When Rb$_8$MnW$_3$O$_{16}$ (rubidium manganese tungsten oxide) in Pm, no. 6 is calculated with r2SCAN+U, the mass of O$_2$ liberated in step 1 per unit mass of starting material is 0.7 %. When Cu2InAlO4 in P2/c is calculated with HSE06, the theoretical minimum direct band gap is 2.42 eV and the theoretical band-gap energy (incl. SOC) is 2.36 eV. We ran r²SCAN on the V-Pt compound V$_2$Pt in Cmcm, no. 63 and found that its formation enthalpy is -0.43 eV/atom. When Rb$_2$HgH$_4$ (rubidium mercury hydride) in P2$_1$/m, no. 11 is calculated with r²SCAN, the net spin moment is 0.00 μB/atom. We ran r²SCAN on Hf$_3$Li$_4$Mg$_{24}$O$_{40}$Zn$_8$ in P1, no. 1 and found that its shear modulus G is 91 GPa and its Young's modulus is 228 GPa. We ran r²SCAN on the Ru-Zn compound RuZn in R$\bar{3}$m, no. 166 and found that its bulk modulus is 169 GPa. When F$_{48}$In$_7$LaSc$_7$Tl in R3, no. 146 is calculated with r2SCAN0, the V/N is 16.2 A^3/atom. When BeO$_9$Si$_4$ in C2, no. 5 is calculated with derived from a search for surface states (r2SCAN) (remark: may differ on a face or cut of like energy; a learned potential puts a cut that couldn't be used 0.95 J/m² lower), the bulk bandgap retention at the surface with a semilocal functional is 34 %.